Computed values

harmonic transition-state theory on r2SCAN+rVV10//rev-vdW-DF2 predicts that the chain-breaking step C6* → CCCC* + C2* on the Al/Co-terminated CoAl(110) slab (chain-C6: a chain of bare carbon atoms) (remark: the same calculation in rev-vdW-DF2 missed its lab check on barriers; the barrier may be too low, as DFT didn't follow the whole path; the slab's lower magnetic state isn't used) has a 200 °C forward rate constant, log10(k/s⁻¹) of -0.9, a 300 °C forward rate constant, log10(k/s⁻¹) of 1.2 and a 400 °C forward rate constant, log10(k/s⁻¹) of 2.7.
harmonic transition-state theory on r2SCAN+rVV10//rev-vdW-DF2 predicts that the reaction MoCp(CO)2* → Mo(CO)2* + (Cp)* on Mo(110) (remark: the same calculation in rev-vdW-DF2 missed its lab check on barriers; a much lower path may exist; DFT didn't follow the whole path) has a 200 °C forward rate constant, log10(k/s⁻¹) of -5.3, a 300 °C forward rate constant, log10(k/s⁻¹) of -2.1, a 400 °C forward rate constant, log10(k/s⁻¹) of 0.1 and a log10 of the reverse reaction rate per site in s⁻¹ at unit coverages and 300 °C of 3.2.
harmonic transition-state theory on rev-vdW-DF2 predicts that CHCHCHC* -> CHCHCH* + C* at the Si-terminated tetragonal MoSi<sub>2</sub> (112) surface (remark: this method missed its lab check on barriers) has a 200 °C forward rate constant, log10(k/s⁻¹) of -6.5, a 300 °C forward rate constant, log10(k/s⁻¹) of -3.1 and a 400 °C forward rate constant, log10(k/s⁻¹) of -0.7.
harmonic transition-state theory on rev-vdW-DF2 predicts that the formation of surface-bound Al(CH<sub>3</sub>CH(CH<sub>2</sub>)CH<sub>3</sub>)Br and CH<sub>3</sub>CH(CH<sub>2</sub>)CH<sub>3</sub> species from adsorbed Al(CH<sub>3</sub>CH(CH<sub>2</sub>)CH<sub>3</sub>)2Br on the (111) face of Al<sub>3</sub>Sc terminated by aluminum and scandium (remark: this method missed its lab check on barriers) has a 200 °C forward rate constant, log10(k/s⁻¹) of 5.9, a 300 °C forward rate constant, log10(k/s⁻¹) of 7.0, a 400 °C forward rate constant, log10(k/s⁻¹) of 7.8, a log10 of the reverse reaction rate per site in s⁻¹ at unit coverages and 300 °C of 6.3 and a log10 of the reaction probability per incident gas molecule at 300 °C of 0.0.
harmonic transition-state theory on rev-vdW-DF2 gives H atom transfer from adsorbed CH<sub>3</sub>NH to the Si-terminated NiSi<sub>2</sub>(111) surface, leaving CH<sub>2</sub>NH* (remark: this method missed its lab check on barriers) a 200 °C forward rate constant, log10(k/s⁻¹) of 2.1, a 300 °C forward rate constant, log10(k/s⁻¹) of 3.8, a 400 °C forward rate constant, log10(k/s⁻¹) of 5.0 and a log10 of the reverse reaction rate per site in s⁻¹ at unit coverages and 300 °C of 9.6.
harmonic transition-state theory on r2SCAN+rVV10//rev-vdW-DF2 predicts that CH<sub>3</sub>CH(CH<sub>3</sub>)NHCCH* → CH<sub>3</sub>CH(CH<sub>3</sub>)NCCH* + H* on Co/Si-terminated CoSi(100) (remark: the same calculation in rev-vdW-DF2 missed its lab check on barriers; the slab's lower magnetic state isn't used) has a 200 °C forward rate constant, log10(k/s⁻¹) of 4.6, a 300 °C forward rate constant, log10(k/s⁻¹) of 6.1, a 400 °C forward rate constant, log10(k/s⁻¹) of 7.1, a log10 of the reverse reaction rate per site in s⁻¹ at unit coverages and 300 °C of 5.1 and a log10 of the reaction probability per incident gas molecule at 300 °C of 0.0.
harmonic transition-state theory on rev-vdW-DF2 gives the reaction Ti(NH3)I* → Ti(NH2)(HI)* on N/Ti-terminated TiN(100) (remark: this method missed its lab check on barriers; the barrier may be too low, as DFT didn't follow the whole path) a 200 °C forward rate constant, log10(k/s⁻¹) of -8.4, a 300 °C forward rate constant, log10(k/s⁻¹) of -4.5, a 400 °C forward rate constant, log10(k/s⁻¹) of -1.8 and a log₁₀ of the backward rate constant k<sub>b</sub> (s⁻¹) at 300 °C of 5.1.
harmonic transition-state theory on optB88-vdW//rev-vdW-DF2 predicts that the reaction cyclo[C(C(C)(CH3))CCC(CH)CHCH]* → cyclo[C(C(C)(CH3))CCC(C)CHCH]* + H* on Ru(0001) (remark: the same calculation in rev-vdW-DF2 missed its lab check on barriers) has a 200 °C forward rate constant, log10(k/s⁻¹) of 8.3, a 300 °C forward rate constant, log10(k/s⁻¹) of 9.2, a 400 °C forward rate constant, log10(k/s⁻¹) of 9.8 and a log10 of the reverse reaction rate per site in s⁻¹ at unit coverages and 300 °C of 8.0.